Simulation summary

Calculations on Ag7Zn(P2O7)4 (C2) with r2SCAN meta-GGA yield a mass density of 4.63 g/cm3, a ΔE vs. competing phases of 14 meV atom⁻¹ and a cohesive energy per atom of 4.55 eV/atom.
Calculations on Rb2ZrTe3 (No. 14) with r²SCAN+rVV10 yield a formation energy per atom of -1.2 eV/atom.
Calculations on HfTaSe (No. 129) with rev-vdW-DF2 yield a cell volume per atom of 20 Å³/atom.
Calculations on BaNd2Cr2O7 (No. 139) with r2SCAN meta-GGA yield an elongation ratio of the Wulff shape of 1, an equilibrium crystal shape (ECS) flatness of 1.2, a relative area of the most exposed facet family in the Wulff construction of 47 %, an average surface energy of the equilibrium crystal shape of 1.31 J/m2, an E_form (5 nm NP) of -2.967 eV/atom and a Wadell sphericity of the Wulff polyhedron of 0.90.
With DD-r²SCANH with spin-orbit coupling, we obtain for chalcopyrite CuGaTe2 (I-42d) a calculated bandgap energy of 1.0 eV. As measured, it has a band gap of 1.24 eV (chalcopyrite).
With r2SCAN meta-GGA, we obtain for the (10-12) surface of SrLaPt8B2 (P6/mmm) a workfunction of 4.5 eV.
With r²SCAN+rVV10, we obtain for the (021) surface of Cs2Sb3Te6 (C2/m) a surface energy σ of 0.2 J/m2.
With r2SCAN meta-GGA, we obtain for La5AgTe4 (No. 87) a formation energy per atom of -1.5 eV/atom.
With r2SCAN meta-GGA, we obtain for L21 Ru2MnGa a maximum magnetic moment on an individual atom of 3.02 μB, a magnetization of 0.00 T, a magnitude of the spin polarisation of the Fermi-level density of states of 0.00 % and an energy of the lowest non-ferromagnetic order relative to the ferromagnetic state of -46 meV per magnetic atom.
With r2SCAN meta-GGA, we obtain for LaPdP (P63/mmc) a modulus of elasticity in shear of 48 GPa and a Young's modulus (Y) of 124 GPa.
Calculations on the (11-20) surface of Mg2Ni3Si (R-3m) (no spin) with r²SCAN+rVV10 yield a workfunction of 4.0 eV.
Calculations on Zn on Rh's site in RhSe2Cl7 (P21/c) with the study of a defect (r²SCAN+rVV10, against HSE06's band edges) yield a ΔHf of the defect at EF = E_VBM + Eg/2 in its most favorable growth limit of 1.22 eV.
With r2SCAN meta-GGA, we obtain for the (112) surface of LaMg2Pd (Cmcm) a surface energy σ of 1.0 J/m2.
Calculations on Y17Zr6VO36 (P1) with r2SCAN meta-GGA yield a formation energy per atom of -3.7 eV/atom.
With r2SCAN meta-GGA, we obtain for the (201) surface of Zr4C3O (Cmmm) an E_ads(H) from r2SCAN of -0.02 eV.
With r2SCAN meta-GGA, we obtain for Na3Ir4Ge4 (No. 217) a calculated bandgap energy of 0.0 eV.
With r2SCAN meta-GGA, we obtain for the In2AlP3 (116) surface (No. 119) a semilocal EA of 3.71 eV and an IE (semilocal DFT) of 5.50 eV.
Calculations on BaSrLuBiO6 (Pc) with r2SCAN meta-GGA yield an ε_elec from r2SCAN of 4.51.
Calculations on BaSeO3 (No. 11) with r2SCAN meta-GGA yield a mass density of 5.01 g/cm3, a ΔE vs. competing phases of -145 meV atom⁻¹ and a cohesive energy per atom of 4.67 eV/atom.
With RPBE, we obtain for the CaCuIn2 (010) surface (No. 63) a RPBE ΔE_ads(*O) of -0.94 eV, a ΔE_CO* (RPBE) of -0.58 eV and a RPBE-calculated ΔE_ads(O) − ΔE_ads(CO) of -0.36 eV.
Calculations on Ba2SiSe4 (No. 11) with r²SCAN+U, at the ground state's structure yield an estimated depth of the Ce³⁺ 5d level below the conduction band edge of 0.95 eV.
Calculations on the Dy3Co3Cu (021) surface (No. 63) with r2SCAN meta-GGA yield a workfunction of 3.0 eV.
With HSE06 hybrid DFT, we obtain for Li2HgSnSe4 (No. 7) a calculated smallest direct band-gap energy Eg,dir of 2.18 eV. Measurements on Li2HgSnSe4 (Pmn21) find a band gap of 1.93 eV (single crystal).
With r2SCAN meta-GGA, we obtain for InGaN2 (No. 122) a modulus of elasticity in shear of 79 GPa and a Young's modulus (Y) of 204 GPa.